Simulation summary

CdHg3P8Si2Sn2 (space group C2, No. 5); SG4; theoretical bandgap energy: 0.0 eV